Calculated properties

amorphous SiO2 with 4.1 OH per nm², C atom (in a molecule with no bond to the surface; bonded to 2 H, O and C) of intact adsorbed BuOH, coverage 0.69 per nm²; HSE06 ΔSCF on r²SCAN+rVV10 geometries (remark: its lab check passed, but had no case like this; one small patch, and a learned potential made the glass; the surface is metastable, as it has a lower form); C 1s core ionization energy (relative to the vacuum level of the surface with no adsorbate, calibrated using one experimental peak): 291.98 eV